First-principles data

We ran DFT-HSE06 on the O self-interstitial (O$_{\mathrm{i}}$) in cubic yttrium sesquioxide [Ia-3] (charge +1, spin 1/2, about C1 symmetry, nucleus: O with 1 O at 1.32 Å and 3 Y at 2.29 to 2.97 Å, part of the defect and with the most spin) and found that its N$_{p}$↑ − N$_{p}$↓ in the atom's PAW sphere is 0.446 electrons.

When the gas-phase reaction MoCl4 + H2 → MoHCl3 + HCl is calculated with PBE0-D3(BJ), the magnitude of the imaginary vibrational frequency at the first-order saddle point is 458 cm-1, the r$_{TS}$(H-H, breaking) is 0.992 Å, the Mo···Cl separation in the TS structure for the bond undergoing scission is 2.541 Å, the TS Cl-H bond distance (bond being made) is 1.618 Å and the TS Mo-H bond distance (bond being made) is 1.789 Å.

When an O atom (bonded to 2 In and 2 Ga; 3.31 Å from the defect) at interstitial H (charge +1; as a hydroxyl; nearest metals Ga at 2.4 Å, In at 2.5 Å, Ga at 2.6 Å, In at 2.7 Å and Ga at 2.8 Å) in amorphous In-Ga oxide (In:Ga = 1:2) is calculated with LAK on r2SCAN geometries (remark: such values missed their lab check; a learned potential made the glass), the ¹⁷O quadrupole coupling constant (C_Q) is -1.08 MHz.

When a Cl atom (in Cl4HMoO; bonded to Mo; one of 4 alike) of the adsorbed product of the step O-H* + MoOCl4 → O-MoCl4(OH)* on low-cristobalite SiO$_{2}$ (101) facet terminated by single silanols at 4.9/nm² (at a coverage of 0.61/nm²) is calculated with HSE06 ΔSCF on r2SCAN+rVV10 geometries (remark: its lab check passed, but had no case like this; the product may have lower forms), the chlorine 2p3/2 ionisation energy referred to the adsorbate-free surface's vacuum level after calibration against a single measured line is 204.64 eV.

We ran TASK on r2SCAN geometries on InGaZnO$_{4}$:Sc (R3m, 25% substitution on the Zn site, [Sc] = 3.1×10²¹ cm⁻³) (gallium and zinc occupying different crystal layers, neutral dopant superlattice, r2SCAN cell parameters of the undoped host, SOC excluded) (remark: the same calculation in HSE06 missed its lab check) and found that its calculated band-gap change ΔE$_{g}$ for jellium electron doping of the pure host to the same carrier concentration is -0.074 eV, its increase in the absorption threshold energy on adding the same number of electrons to the undoped host in jellium is 1.866 eV, its optical mass of the pristine host at the same free-electron density with compensating jellium is 0.649 m0 and its unscreened plasma frequency of the undoped host with the same number of electrons in a jellium background is 2.55 eV.

We ran HSE06 on r2SCAN geometries on an O atom (bonded to 2 In and 2 Zn; 3.49 Å from the defect) at an O vacancy (charge 0; the missing O was bonded to 3 In and 1 Zn; nearest metals In at 1.5 Å, Zn at 1.8 Å, In at 2.3 Å, In at 2.9 Å and Zn at 3.3 Å) in amorphous InGaZnO_x (In/Ga/Zn molar ratio 5/1/6) (remark: such values missed their lab check; a learned potential made the glass) and found that its ¹⁷O quadrupole coupling constant (C_Q) is 2.97 MHz.

We ran PBE0-D3(BJ)/SMD//B3LYP-D4 on the aqueous cleavage of the Si-N bond of Si(OPO(OH)2)(OH)2-NHSiH3 (a cluster model of nitride in phosphoric acid) by OH⁻ (3 further explicit waters, etchant at 1 mol/L, associative path) (remark: this method missed its lab check; ωB97M-V's Si-N barriers are far below those from measured etch rates) and found that its Gibbs energy of activation at 25 °C taken as the largest increase from the reactants or any preceding minimum is 62.4 kJ mol⁻¹ and its log10 of the Eyring rate constant per bond (s⁻¹) at 25 °C and 1 M etchant is 1.9.

We ran RPBE//rev-vdW-DF2 on *CHCH$_{2}$OH → *CCH$_{2}$OH + *H over Ir(111) and found that its activation barrier relative to the adsorbed reactant is 0.28 eV.

We ran HSE06 on r2SCAN+rVV10 geometries on tetragonal (P42/nmc) Hf0.5Zr0.5O2 with Pb on 3.12% of the cation sites and compensating vacancies on 1.56% of the O sites (stress-free, one quasi-random Zr16Hf15PbO63 cell) (remark: the same calculation in r2SCAN+rVV10 missed its lab check) and found that its energy difference from the polar Pca2_1 phase, E − E(Pca2_1) is 46.6 meV per formula unit.

When bond cleavage in gaseous CHBrI⁻ yielding CBrI⁻ and a neutral H atom is calculated with ωB97M-V//ωB97X-D3(BJ) (remark: not checked against measurements), the dissociation energy at 0 K is 3.57 eV.

When a free-standing Hf$_{0.5}$Zr$_{0.5}$O$_{2}$ slab (parent phase: polar orthorhombic Pca21, orientation: (010), cation layers: 6) (spontaneous polarization along c, Hf/Zr/Hf/Zr plane sequence, top and bottom surfaces each with 2 NH$_{3}$ added per 27 Å²) is calculated with one-shot HSE06 on r2SCAN+rVV10 orbitals and geometries (remark: not checked against measurements; sensitive to the arrangement of H; the k-mesh can miss a band edge), the ionisation energy (mean of both faces) is 5.33 eV.

When the reaction O-H* + Ti(NMe2)4 → O-Ti(NMe2)3* + HNMe2 (Ti(NMe2)4 = tetrakis(dimethylamido)titanium) on a-HfO$_{2}$ with a surface OH coverage of 6.7 per nm² (A = 1.19 nm², P = 10 Pa) is calculated with transition-state theory on r2SCAN+rVV10 (remark: not checked against measurements; one patch of a glass that a learned potential made; other bonds change too), the activation energy from the local Arrhenius slope for gaseous product desorption at 250 °C is 0.71 eV, the log10 of the attempt frequency for desorption of the volatile product in s⁻¹ at 250 °C is 19.4 and the log10 of the first-order rate constant for desorption of the gaseous product in s⁻¹ at 250 °C is 12.5.

We ran DFT-PBEsol on a single Co_ad on Si(111) with all top-layer Si atoms singly H-terminated (remark: the same calculation in r2SCAN+rVV10 missed its lab check on barriers; the adatom is metastable, as it's lower once it enters or rearranges the surface; it may sink or react before it hops; it lies within the top layers, so is no ordinary adatom) and found that its E$_{d}$ (hopping, easiest direction) is 1.100 eV.

We ran optB88-vdW//rev-vdW-DF2 on the reaction CCO* → C2* + O* on Ru(10-11) (remark: not checked against measurements) and found that its reaction energy for separately adsorbed reactants and products is -0.07 eV.

When the initial uptake of bis(ethylcyclopentadienyl)ruthenium after the inhibitor acetic acid (100 Pa; a layer with a one-molecule gap in each cell wherever it stays, which leaves SiOCH with none) on bare Ru(0001) versus methylated amorphous SiO2 (a model of SiOCH), with 2.8 Si-CH3 and 1.4 OH per nm² (precursor at 10 Pa) is calculated with transition-state theory on optB88-vdW//r2SCAN+rVV10 (no better than guessing on published processes) (remark: r2SCAN+rVV10 missed its lab check on sticking probabilities; first steps on ideal surfaces, not a film's selectivity; one patch of a glass that a learned potential made; the limits are for a further step that takes 1 s or no time; the slab may have a lower form; this approach missed its lab check on selectivity; uptake on Ru(0001) is rough; uptake on SiOCH may be too high), the lower bound on the base-10 logarithm of the uptake rate on Ru(0001) relative to SiOCH at 150 °C is 5.2 and the upper limit of log10 of the uptake rate on Ru(0001) over that on SiOCH at 150 °C is 8.9.

When the reaction AlH2(acac)* → AlH(acac)* + H* on θ-CuAl2(001) (acac: acetylacetonate) is calculated with non-spin-polarized r2SCAN+rVV10//rev-vdW-DF2 in VASP (remark: the same calculation in rev-vdW-DF2 missed its lab check; these minima needn't be the lowest), the E$_{TS}$ − E$_{min}$, with min the local minimum just before the transition state is 0.537 eV and the activation energy for the back reaction from the local minimum just after the saddle point is 0.060 eV.

We ran DD-RSH-CAM on a substitutional Al impurity at the Ba site (AlBa) in tetragonal perovskite barium metatitanate (remark: the perfect host is probably unstable at 0 K) and found that its nearest-neighbour distance d$_{NN}$ of Al (neighbour: O), charge +1 is 1.80 Å, its displacement of Al from the lattice site in charge state +1 is 1.45 Å, its nearest-neighbour distance d$_{NN}$ of Al (neighbour: O), charge 0 is 1.79 Å and its displacement of Al from the lattice site in charge state 0 is 1.44 Å.

We ran DFT-r2SCAN on a substitutional Mg impurity at the Ti site complexed with a substitutional F impurity at the O site (MgTi–FO) in anatase titanium(IV) oxide [I4$_{1}$/amd] (q = -1) (remark: such values missed their lab check, which had only other elements) and found that its initial-state Ti 2p BE shift vs. the perfect crystal (avg. of 2 atoms, 2.4 Å from defect center) is -0.21 eV and its initial-state Ti 2p BE shift vs. the perfect crystal (avg. of 3 atoms, 3.9 Å from defect center) is -0.27 eV.

We ran B2GP-PLYP-D3(BJ)//ωB97X-D3(BJ) on dissociative electron ionisation of an isolated YCl$_{2}$Br molecule giving neutral YClBr, Cl⁺ and 2 outgoing electrons (remark: not checked against measurements) and found that its reaction threshold energy from thermochemistry at 0 K is 18.11 eV.

We ran r2SCAN + Kubo-Greenwood on PBEsol geometries on Al randomly substituted for Ru in ruthenium monoaluminide (RuAl) [Pm-3m] (mean over directions with stationary atoms, defect-to-lattice-site ratio 6.1:100, or 12% of the ruthenium positions) (remark: not checked against measurements) and found that its residual (zero-temperature) resistivity is 57.0 μΩ cm and its ratio of residual resistivity ρ$_{0}$ to defect content is 9.3 μΩ cm per % of sites.

We ran r2SCAN ΔSCF on an O atom (bonded to 1 Ti at 1.98 Å and 2 Zr at 2.08 to 2.17 Å; 0.9 Å from the defect's centre; 2.0 Å into the monoclinic ZrO2(010) from the electrode's outer plane) at an O vacancy (2.0 Å into the monoclinic ZrO2(010) from the electrode's outer plane) in a stack of monoclinic ZrO2(010) between TiN(001) electrodes with 5.5 more O per nm² (remark: atoms' shifts narrowly missed their lab check; one small model of the interface; includes a wider rearrangement of the stack; atoms move off their sites; the defect has rebonded away from its first site) and found that its O 1s binding energy shift with respect to the same atom without the defect is 0.43 eV.

We ran DFT-PBEsol on a single Ru adatom on W(110) with 0.25 ML Zn substituted into the top layer (remark: the same calculation in r2SCAN+rVV10 missed its lab check on metal adatoms; the added element's arrangement is assumed) and found that its atomic adsorption energy with respect to the isolated atom (negative means binding) is -7.454 eV.

We ran optB88-vdW//rev-vdW-DF2 on the decomposition of surface-bound Si$_{2}$H$_{6}$ to surface-bound SiH$_{3}$SiH$_{2}$ and H on Mo(110) with 7.1 coadsorbed F atoms per nm² (1.12 nm² surface supercell) (remark: the same calculation in rev-vdW-DF2 missed its lab check on clean surfaces' barriers; the layer rearranges into a higher form than its reference, and a lower one may exist; an adsorbate has partly split; the barrier may be far too high, as the path may not begin at the reactant's lowest pose) and found that its reverse activation energy relative to the separately adsorbed products is 1.42 eV.

When Mg$_{2}$Ni$_{3}$Si Laves phase is calculated with RPBE + Boltzmann transport (remark: the same calculation in r2SCAN missed its lab check), the a-axis phonon-limited resistivity at 295 K is 26.9 μΩ cm, the phonon-limited electrical resistivity along c at 295 K is 7.45 μΩ cm and the orientationally averaged phonon-limited resistivity at 295 K is 14.4 μΩ cm.

We ran r2SCAN-D4//ωB97X-D3(BJ) on gaseous RhF⁺ (quartet, cation of: rhodium monofluoride) (remark: the doublet is spin-contaminated, so the true gap may differ much) and found that its E$_{el}$(doublet) − E$_{el}$(quartet) is 0.41 eV.

When the reaction Al* + 3 F* + Zn(C2H5)2(g) → Al vacancy + AlF2(C2H5)(g) + ZnF(C2H5)(g) at a top Al atom (originally bonded to 5 F) on amorphous AlF3 (1.39 nm² cell) is calculated with HSE06-D3(BJ)//r2SCAN+rVV10 (remark: r2SCAN+rVV10 missed its lab check on which materials etch; one site of one small amorphous model), the total reaction energy per atom removed is 4.44 eV.

We ran r2SCAN on r2SCAN+rVV10 geometries on a surface Rh atom (bonded to 9 Rh, and to C of the adsorbate; 0.1 Å above the adsorbate-free surface's top heavy atom) beside intact adsorbed HCHO on bare Rh(111) (coverage 1.01 per nm²) and found that its Rh Bader charge (ground state) is 0.04 e and its final-state Bader charge of Rh, including the core-hole charge is -0.09 e.

We ran PBEsol ΔSCF on r2SCAN+rVV10 geometries on a C atom (bonded to 3 H and N; one of 2 alike) of gaseous dimethylamine (HNMe2) (one molecule in free space) and found that its C 1s ionization potential (IP, relative to vacuum, aligned to one experimental line) is 291.41 eV and its C 1s chemical shift referenced to the carbon atom bonded to 4 H in the free CH$_{4}$ molecule is 0.57 eV.

When the gas-phase DEA reaction ScH$_{2}$ + e⁻ → ScH + H⁻ is calculated with PBE0-D3(BJ)//ωB97X-D3(BJ) (remark: not checked against measurements; a ground state's spin is unsure), the reaction threshold energy from thermochemistry at 0 K is 2.14 eV.

When the O–As pair (neutral atoms, isolated) (lowest-energy state found, zero impact parameter, as a function of c.m. collision energy) is calculated with scalar-relativistic PBE0 (remark: not checked against measurements), the classical turning point at 1 eV is 1.276 Å, the classical turning point at 3 eV is 1.239 Å, the classical turning point at 10 eV is 1.150 Å, the classical turning point at 30 eV is 1.015 Å, the classical turning point at 100 eV is 0.818 Å and the classical turning point at 300 eV is 0.603 Å.

When the etch step (*Ge)2(*GeF)SiF + HF(g) → (*Ge)(*GeF)SiF2 + *GeH (HF breaking the Si-Ge back bond) on Si0.5Ge0.5(100)-(2×1), with one F on each dimer atom (at the Si that starts bonded to F at 1.59, Ge at 2.38, Ge at 2.38 and Ge at 2.46 Å, whose 2.38 Å bond breaks, 1.22 nm² cell) is calculated with transition-state theory on rev-vdW-DF2//r2SCAN+rVV10 (remark: r2SCAN+rVV10 missed its lab check on barriers; one random arrangement of the alloy), the decadic logarithm of the barrier-crossing frequency per vacant site in s⁻¹ from the gas at 1 Torr and 25 °C is -12.9, the decadic logarithm of the barrier-crossing frequency per vacant site in s⁻¹ from the gas at 1 Torr and 250 °C is -6.2, the decadic logarithm of the barrier-crossing frequency per vacant site in s⁻¹ from the gas at 1 Torr and 600 °C is -2.5, the log₁₀ of the surface reaction rate constant k (s⁻¹) from the adsorbed state at 25 °C is -10.9, the log₁₀ of the surface reaction rate constant k (s⁻¹) from the adsorbed state at 250 °C is -0.8 and the log₁₀ of the surface reaction rate constant k (s⁻¹) from the adsorbed state at 600 °C is 4.5.

We ran rev-vdW-DF2 on CH$_{4}$* on Si-terminated t-WSi$_{2}$(112) (remark: this method missed its lab check) and found that its adsorption energy ΔE$_{ads}$ (exothermic negative) is -0.14 eV.